Calculations on Sb in place of one Mo atom 4.6 Å below the Mo(100) surface with rev-vdW-DF2 yield a signed vertical distance of Sb above the clean slab's top atoms of -4.57 Å, a shift of Sb from its lattice site of 0.03 Å, a distance from the antimony atom to its nearest molybdenum neighbor of 2.78 Å, a Sb Bader charge of -0.34 e and a maximum host-atom displacement Δr_max of 0.09 Å.